r2SCAN+rVV10 gives BiSc2Yb (Cmcm) a volume of 26.9 A^3/atom.